Simulation summary

When O-vacancy defect in an a-In-Ga-O film composition of In:Ga = 1:5 (atomic) (mean over sites) is calculated with HSE06 + transition-state theory with r²SCAN prefactors (remark: a learned potential made the glass; not checked against measurements; leaves out hops that are too fast for the theory, which lowers the mean), the log10 of the lowest-barrier hop's rate per second (charge +2, the vacancy moves, at 100 °C) is 2.3, the log10 of the lowest-barrier hop's rate per second (charge +2, the vacancy moves, at 250 °C) is 5.3 and the log10 of the lowest-barrier hop's rate per second (charge +2, the vacancy moves, at 400 °C) is 7.0.
When the F⁻-induced scission of the Sn–O bond of SnF3-OSi(OH)3 (a model cluster for Sn silicate) in water (3 further explicit waters, etchant at 1 mol/L, a path on which the metal first binds the new group) is calculated with ωB97M-V/SMD//B3LYP-D4 (remark: this method missed its lab check; the change with temperature is unreliable; rough, as its top isn't a saddle; the metal has fewer neighbors than in many solids, so may react far more easily than its film; the metal may hold too few waters; ωB97M-V's barriers on metals are below measured ones; forms with a further bridge, which can be much lower, were left out), the Gibbs energy barrier at 80 °C (largest rise from the reactants or any minimum reached first) is 71.0 kJ/mol and the log10 of the Eyring rate per bond in s⁻¹ (80 °C, 1 mol/L of etchant) is 2.4.
We ran r2SCAN on dissolved La in Ag [Fm-3m] (remark: this method missed its lab check on differences between solutes) and found that its equilibrium activation energy of diffusion by vacancies, from its most stable site is 1.00 eV.
We ran RPBE on diffusion of the interstitial O along the (101) twin boundary in C54 TiSi2 (with a the shortest axis and c the longest) (remark: not checked against measurements) and found that its segregation energy from the same defect in bulk TiSi2 (negative if bound) is -0.40 eV.
We ran PBEsol on the band of the rock of CH3 bonded to Si (mixed with the antisymmetric Si-C stretch of CH3 bonded to Si; the 2nd highest in wavenumber of 3 such; 2 modes per cell) at the reacting site after the step Si-H* + SiMe3(NMe2) → Si-SiMe3* + HNMe2 on (2×1)-reconstructed Si0.5Ge0.5(100) surface with each dimer atom capped by a single H (1.2 nm² cell) (remark: not checked against measurements; one random arrangement of the alloy; the product may have lower forms) and found that its infrared intensity (per cell, field normal to the surface) is 0.6 km/mol.
When interstitial oxygen in an m-HfO2(010) stack contacted on both sides by TiN(001) electrodes, with an O excess of 3.7 nm⁻² (6.9 Å from the electrode's outer plane at interface 1, in the monoclinic HfO2, 9.4×10¹³ per cm²) is calculated with HSE06 (remark: one site in one model; the defect moves or rebonds away from this site; a lone defect's would differ; only one void was searched; not checked against measurements), the formation energy at the electrode's Fermi level (against O2 molecules) is -0.75 eV.
When SiH2I2(ads) → SiHI2(ads) + H(ads) on Si-terminated PtSi(011), axes b < a < c, at an F precoverage of 5.1 nm⁻² (1.58 nm² cell) is calculated with optB88-vdW//rev-vdW-DF2 (remark: the same calculation in rev-vdW-DF2 missed its lab check on clean surfaces' barriers; any barrier to entering the layer is left out), the energy of the transition state relative to the gas-phase reactant is -0.05 eV.
When the [Hf(C6H4O2)(H2O)6]²⁺ complex in water (dodecahedral, singlet, ligand bound by 2 phenolic O; ligand, in any protonation state: catecholate) is calculated with B3LYP-D4/C-PCM with no outer waters, the highest harmonic wavenumber is 3820 cm-1.
We ran LAK on r²SCAN geometries on an O atom (bonded to 2 In and 1 Ga; to 3 In and 1 Ga without the defect; 3.33 Å from the defect) at interstitial H (charge -1; as a hydroxyl; nearest metals In at 2.4 Å, Ga at 2.6 Å, In at 2.8 Å, Ga at 3.1 Å and Ga at 3.3 Å) in amorphous In-Ga oxide (In:Ga = 1:1) (remark: such values missed their lab check; a learned potential made the glass; metals trap two of the electrons, and in HSE06 such forms are almost never as stable as charge +1) and found that its quadrupole coupling C_Q of ¹⁷O is 5.07 MHz.
We ran PBEsol ΔSCF on r²SCAN+rVV10 geometries on an F atom (bonded to Ti, and to Ir of the surface; F-Ti 1.93 Å, F-surface Ir 2.14 Å) of intact adsorbed TiF4 on (2×2)-O_fcc/Ir(111) at θ_O = 0.25 (coverage 0.98 per nm²) (remark: not checked against measurements; partly dissociated, with a bond stretched by over 18%; a bond of the surface opens) and found that its core-level F 1s binding-energy shift (relative to F bonded to Ti in gaseous TiF4, after adding the adsorbate-free surface's work function) is -3.39 eV.
We ran rev-vdW-DF2//r²SCAN+rVV10 on the ligand transfer F* + BCl3 → Cl* + BFCl2, which hands Cl to a top Al atom (originally bonded to 3 N and 3 F) on AlN(0001) with three F for every four top Al atoms (1.33 nm² cell) (remark: not checked against measurements; the polar slab has an unscreened field) and found that its energy of the most strongly bound state found (relative to the separated reactants) is -2.30 eV and its reaction energy (from the most strongly bound state found to the separated products) is 1.81 eV.
When an O atom (bonded to 2 In and 1 Ga; to 1 In and 2 Ga without the defect; 3.01 Å from the defect) at an O vacancy (charge 0; the missing O was bonded to 3 Ga; nearest metals Ga at 1.4 Å, Ga at 1.6 Å, Ga at 2.3 Å, In at 3.2 Å and In at 3.7 Å) in amorphous In-Ga-O with In:Ga = 1:2 is calculated with r2SCAN (remark: not checked against measurements; a learned potential made the glass; includes a lasting rearrangement of the glass; with the core hole its sign may differ), the initial-state O 1s binding-energy shift (relative to its element's mean in the defect-free film) is -0.45 eV and the initial-state O 1s binding-energy shift (relative to the same atom without the defect) is -0.66 eV.
When a potassium atom occupying a gallium lattice site (K_Ga) in GaAlSb2 [P-4m2, no. 115] (an ordered alloy) is calculated with r²SCAN+rVV10 with HSE06 band edges (remark: such peaks were too low in GaN), the emission peak if radiative (electron capture at charge -1) is 0.42 eV.
We ran r2SCAN on an O atom (bonded to 1 In and 3 Zn; 2.95 Å from the defect) at an O vacancy with one H 3.7 Å away (charge -1; as H on metal; the missing O was bonded to 4 Zn; the metals nearest to the vacant site are Zn at 1.3 Å, Zn at 1.7 Å, Zn at 1.7 Å, Zn at 2.8 Å and In at 3.3 Å) in amorphous In-Zn-O with In:Zn = 1:3 (remark: not checked against measurements; a learned potential made the glass; it may ionize in a larger cell; metals trap two of the electrons, and in HSE06 such forms are almost never as stable as charge +1; includes a lasting rearrangement of the glass; without the cell's charged background, about 0.2 eV higher per unit of positive charge; with the core hole its sign may differ) and found that its initial-state O 1s binding-energy shift (relative to its element's mean in the defect-free film) is -0.01 eV and its initial-state O 1s binding-energy shift (relative to the same atom without the defect) is -0.28 eV.
When Cr migration by the interstitial mechanism in Ti3SiC2 [P63/mmc] is calculated with r2SCAN, the Bader charge of Cr (at the transition state) is -0.04 e, the magnetic moment of Cr (at the transition state) is 3.19 μB, the relaxation volume (at the transition state) is 14.7 Å³, the shortest Cr-Si distance (at the transition state) is 2.34 Å and the shortest Cr-Ti distance (at the transition state) is 2.69 Å.
We ran rev-vdW-DF2 on an ordered monolayer of the carboxylic acid C12H25NO2 (R-COOH → RCOO* + ½ H2, R = 11-aminoundecyl) on bare W(110) substrate (4.72 molecules per nm², 1 per cell) (remark: not checked against measurements; a carboxylate has bent over, and binds through its carbon too) and found that its reaction energy per molecule (from the uncoated surface and the gas, negative if favourable) is -3.18 eV and its reaction energy per area (from the uncoated surface and the gas, negative if favourable) is -15.0 eV/nm².
When Si-site Cd impurity at the 90-degree Shockley partial dislocation in Si [Fd-3m, no. 227] (Burgers vector 1/6⟨112⟩, line along ⟨110⟩, glide plane (111), core structure: glide set, with the single-period reconstruction, one defect per 15.4 Å of line) is calculated with HSE06 on r²SCAN geometries (remark: not checked against measurements), the transition level above the bulk valence band (-1/-2, in the bulk) is 0.83 eV.
When P substituting for Ni at the Σ7 (321)[-111] symmetric tilt grain boundary in CsCl-type NiAl (1.09 solute atoms per nm²) is calculated with r2SCAN (remark: not checked against measurements), the segregation energy from the same sort of site in bulk NiAl (negative if bound) (most stable site) is -1.65 eV.
When the reaction CH3CH2CH2* → CH3CHCH2* + H* on Al-terminated D023-ZrAl3(110) is calculated with harmonic transition-state theory on RPBE//rev-vdW-DF2, the log10 of the forward rate constant in s⁻¹ (200 °C) is 1.7, the log10 of the forward rate constant in s⁻¹ (300 °C) is 3.6, the log10 of the forward rate constant in s⁻¹ (400 °C) is 5.0 and the log10 of the backward rate constant in s⁻¹ (300 °C, per site at unit coverages) is 5.0.
We ran PBEsol ΔSCF on r²SCAN+rVV10 geometries on a W atom (in Cl5W; bonded to 5 Cl, and to O of the surface) of reacted WCl6 (split into Cl5W (on Hf and O) and Cl (on Hf)) on amorphous HfO2 with 6.7 OH per nm² (coverage 0.84 per nm²) (remark: not checked against measurements; one small patch, and a learned potential made the glass; other products may be lower; less sure, as electrons probably drifted into a level that the hole pulls down; less sure for a transition metal in a compound) and found that its core-level W 4f7/2 binding-energy shift (relative to W bonded to 6 Cl in gaseous WCl6) is -2.44 eV.
When the aqueous redox pair [Cu(C4H4O5)(H2O)5] / [Cu(C4H4O5)(H2O)3]⁻ + 2 H2O (ligand, in any protonation state: L-malate) is calculated with ωB97M-V/C-PCM//B3LYP-D4 with no outer waters and a literature proton hydration energy (remark: the same calculation in ωB97M-V/SMD missed its lab check), the standard reduction potential vs SHE is 0.25 V.
We ran TASK on V_Ga near the interface of pseudomorphic Al0.25Ga0.75N on GaN(0001) (1.0 Å into the GaN from interface 1, the Ga face, (0001), of GaN against Al0.25Ga0.75N, at a site bonded to 4 N) (remark: one site in one model; the same calculation in HSE06 missed its lab check) and found that its transition level above valence band of GaN (0/-1) is 0.88 eV, its transition level above valence band of GaN (-1/-2) is 1.31 eV and its transition level above valence band of GaN (-2/-3) is 1.73 eV.
We ran r2SCAN on amorphous Ta4N with one added P atom (relaxed from the largest voids, mean over sites) (remark: a learned potential made the glass) and found that its Bader charge of P (at the easiest hop's saddle) is -1.49 e, its Bader volume of P (at the easiest hop's saddle) is 18.5 Å³, its magnetic moment of P (at the easiest hop's saddle) is 0 μB and its distance from P to its nearest atom (at the easiest hop's saddle) is 2.41 Å.
When Re on Au's site in AuAl2 [Fm-3m] is calculated with PBEsol on r²SCAN geometries (remark: not checked against measurements), the solution energy (against bulk Re and bulk Au) is 2.23 eV.
We ran HSE06-D3(BJ) on r²SCAN+rVV10 geometries on monolayer ZrS2 on a polar monolayer of CuGaP2Se6 (√3×√3 on 1×1 cells, rotated by 30°, the polar layer strained to fit, the polar layer's dipole away from ZrS2, which lies on its side without the Cu) (remark: not checked against measurements) and found that its electrostatic potential step (vacuum above minus below) is -0.396 V.
We ran HSE06 on r²SCAN geometries on an O atom (bonded to 1 In and 3 Zn; 2.40 Å from the defect) at an O vacancy (charge +2; the missing O was bonded to 1 In and 2 Zn; nearest metals In at 2.1 Å, Zn at 2.3 Å, Zn at 2.4 Å, Zn at 3.1 Å and Zn at 3.1 Å) in amorphous In-Zn-O with In:Zn = 1:5 (remark: such values missed their lab check; a learned potential made the glass) and found that its quadrupole coupling C_Q of ¹⁷O is -3.26 MHz.
When Mo on Ti's site in anatase TiO2 [I41/amd] (with the pure elements as reservoirs) is calculated with HSE06 (remark: a hybrid suits this metal reservoir poorly; not checked against measurements), the formation energy with Fermi level at valence band top (charge +2) is -1.51 eV and the formation energy with Fermi level at valence band top (charge +1) is 1.30 eV.
We ran HSE06+D3(BJ)//r²SCAN+rVV10 on a lone tin adatom on a hexagonal BN monolayer (remark: the same calculation in r2SCAN+rVV10 missed its lab check on metal adatoms) and found that its adsorption energy from the free atom (negative if bound) is -0.587 eV.
We ran PBEsol on rescaled r²SCAN geometries on the V_Hf–Br complex in HfN [Fm-3m, no. 225] (Br next to 6 N and 4 Hf, including the vacancy's formation, Br taken from Br2 gas, removed Hf referred to the pure element) (remark: not checked against measurements) and found that its solution energy (without zero-point energy) is 6.89 eV and its solution energy (with zero-point energy from r2SCAN) is 6.92 eV.
We ran r2SCAN on a Zn atom (bonded to 4 O at 1.90 to 2.06 Å) in amorphous Ga-Zn oxide (Ga:Zn = 1:1) (defect-free, quenched sample 8) (remark: such values missed their lab check; a learned potential made the glass) and found that its quadrupole coupling C_Q of ⁶⁷Zn is 24.9 MHz and its field-gradient asymmetry η is 0.23.
We ran PBEsol on HSE06 geometries on an O vacancy with 2 N in place of 2 O beside it (charge +3; spin moment 1 μB; 1.0 Å into the amorphous In2O3 from the interface; nearest its centre are O at 1.7 Å, In at 1.8 Å and Hf at 2.2 Å) in a stack of bilayer of a-HfO2 on top of a-In2O3 (remark: atoms' shifts narrowly missed their lab check; one small model of the interface; includes a wider rearrangement of the stack; an unsure alignment; atoms move off their sites; the defect has rebonded away from its first site) and found that its initial-state O 1s binding-energy shift caused by the defect (one atom 4.1 Å from the defect's centre) is 0.22 eV, its initial-state Hf 4f binding-energy shift caused by the defect (one atom 4.1 Å from the defect's centre) is 0.20 eV, its initial-state Hf 4f binding-energy shift caused by the defect (one atom 4.5 Å from the defect's centre) is -0.12 eV, its initial-state In 3d binding-energy shift caused by the defect (one atom 4.8 Å from the defect's centre) is 0.38 eV, its initial-state O 1s binding-energy shift caused by the defect (one atom 5.5 Å from the defect's centre) is 0.35 eV and its initial-state O 1s binding-energy shift caused by the defect (one atom 6.1 Å from the defect's centre) is 0.47 eV.
When the ligand-exchange pathway from SiH2I2 + SiH(CH3)3 to SiH3I + SiI(CH3)3 in the gas phase is calculated with ωB97X-D3(BJ), the reaction entropy at 298 K and 1 bar is -4.8 J/(mol K) and the zero-point contribution to the reaction enthalpy is -0.9 kJ/mol.